Simulation summary

| crystal | experiment | method | result |
|---|---|---|---|
| hexagonal ZnSe | ZnSe (F-43m): thermal conductivity = 0.19 W/(cm K) (298 K); ZnSe (cubic, F-43m): thermal conductivity = 18 W/(m K) (single crystal); ZnSe (sphalerite, F-43m): thermal conductivity = 19 W/(m K) | PET-MAD-S 1.6 (machine-learned potential) | isotropic average of the lattice thermal conductivity tensor at 300 K 19.04 W m-1 K-1; phonon thermal conductivity κ_ph in the plane normal to c at 300 K 18.80 W m-1 K-1; c-axis component of the lattice thermal conductivity tensor at 300 K 19.52 W m-1 K-1; κ_l,avg (300 K, no isotope scattering) 20.25 W m-1 K-1 |
| B3 AlP | thermal conductivity = 92 W/(m K) (sphalerite, 300 K) | GGA-PBEsol | isotropic average of the lattice thermal conductivity tensor at 300 K 85.90 W m-1 K-1; κ_l,avg (300 K, no isotope scattering) 85.90 W m-1 K-1 |